Computed values

## cubic Hf2Ru6B (space group Fm-3m, no. 225)
r²SCAN results
N(E) within ~0.2 eV of EF: 1.101 states/eV per atom

## tetragonal CaPtAu2 (space group P4/mmm, no. 123)
HSE results
wavenumber of the lowest-lying optical phonon at the Brillouin zone centre (negative if imaginary): 93.86 cm⁻¹

## Z phase (NbCrN), under uniaxial strain of -2% in the [001] direction
r²SCAN results
wavenumber of the lowest-lying optical phonon at the Brillouin zone centre (negative if imaginary): 142.9 cm⁻¹

## tetragonal Pt5Au (space group P4/mmm, no. 123)
HSE12 results
N(E) within ~0.2 eV of EF: 0.543 states/eV per atom

## AgZn2 (space group P-3m1)
HSE results
enthalpy of formation: -0.02 eV per atom

## rhombohedral InGa2B2As5 (space group R3m, no. 160)
GGA-PBEsol results
wavenumber of the lowest-lying optical phonon at the Brillouin zone centre (negative if imaginary): 33.37 cm⁻¹

## trigonal Cd3Sn3Se5Te (space group P3m1, no. 156)
r²SCAN results
cell volume per atom: 33.8 Å3/atom

## orthorhombic SbNS2Cl6 (space group Immm, no. 71), at 0.5 GPa
HSE06+D3 results
calculated Eg (direct): 2.922 eV

## tetragonal AgCd2GaSe4 (space group I-42m, no. 121)
MACE-MPA-0 (machine-learned potential) results
cell volume per atom: 28.0 Å3/atom

## rhombohedral Li4SrSb2 (space group R-3m, no. 166), [1-100], [0001] shear strain component = +4.5%
GGA-PBEsol results
wavenumber of the lowest-lying optical phonon at the Brillouin zone centre (negative if imaginary): 64.63 cm⁻¹

## C49 zirconium disilicide, -3% (001) biaxial strain
r2SCAN+rVV10 results
N(E) within ~0.2 eV of EF: 0.180 states/eV per atom
elastic strain energy: 25.88 meV per atom
average in-plane normal stress (+ tensile, − compressive): -8.666 GPa

## trigonal Ta2W3V4 (space group P-3m1, no. 164)
HISS results
calculated band gap: 0.00 eV

## tetragonal Cs2Ca2AsBi (space group P4mm, no. 99)
DD-r2SCANH results
calculated Eg (direct): 2.256 eV

## triclinic Mg2Cd4Se3STe2 (space group P1, no. 1)
r²SCAN results
enthalpy of formation: -0.90 eV per atom

## orthorhombic Ru2ZnAl3 (space group Cmmm, no. 65)
SevenNet-l3i5 (machine-learned potential) results
remark: without LO-TO splitting
top zone-centre optical mode: 345 cm⁻¹

## orthorhombic Y2ZnGa (space group Amm2, no. 38)
PET-MAD-S 1.6 (machine-learned potential) results
enthalpy of formation: -0.57 eV per atom

## FeZn2 (space group Cmcm)
DFT-LDA results
N(E) within ~0.2 eV of EF: 0.446 states/eV per atom
degree of spin polarisation around EF: -23.33 %
highest spin magnetic moment among all atomic sites: 2.203 μB

## monoclinic ordered Sn0.25Ge0.75S (space group Pm, no. 6), with the lattice vectors of SnGe3Se4
r2SCAN+rVV10 results
⟨dNN⟩: 2.453 angstrom
average S-site bond length (3 nearest neighbors): 2.513 angstrom

## monoclinic ordered CdSiP1.5As0.5 (space group C2, no. 5)
r²SCAN results
mh* (harmonic average over directions): 0.259 mₑ
max. Γ phonon freq. (computed cell): 475.0 cm⁻¹

## TiCoGe (space group P-62m), -3.6% uniaxial strain along [11-20]
DFT-LDA results
N(E) within ~0.2 eV of EF: 0.809 states/eV per atom
highest spin magnetic moment among all atomic sites: 0.002 μB

## tetragonal MgNi2Ga (space group P4/mmm, no. 123), with the lattice vectors of MgPd2Ga
HSE results
N(E) within ~0.2 eV of EF: 0.279 states/eV per atom
degree of spin polarisation around EF: -12.14 %
highest spin magnetic moment among all atomic sites: 0.562 μB

## rhombohedral ordered In0.4Al0.6N (space group R-3m, no. 166), +2% strain along [11-20], no Poisson relaxation
HSE results
calculated Eg (direct): 3.469 eV

## AuSn (space group P-6m2), on the lattice of AuAl
r²SCAN results
remark: without LO-TO splitting
top zone-centre optical mode: 207 cm⁻¹

## monoclinic ordered Ba2AgAs0.5P0.5 (space group P2/m, no. 10)
HISS results
calculated band gap: 1.26 eV